indium monophosphide, substitutional Ge on the In site (Ge_In), charge state +1 by DFT (r2SCAN) => Ge off-site displacement Δr 0.00 Å
ZnInGaO4 (space group R3m), Ge on In's site, ordered model, charge +1 by DFT (r2SCAN) => Ge off-site displacement Δr 0.00 Å
cubic diamond (carbon), Ge at a substitutional site (Ge_C), uncharged by DFT (r2SCAN) => Ge off-site displacement Δr 0.00 Å
magnesium monoxide, substitutional Ge on the Mg site (Ge_Mg), charge state +2 by DFT (r2SCAN) => Ge off-site displacement Δr 0.00 Å
zinc-blende BP (space group F-43m), Ge on P's site, charge -1 by DFT (r2SCAN) => Ge off-site displacement Δr 0.00 Å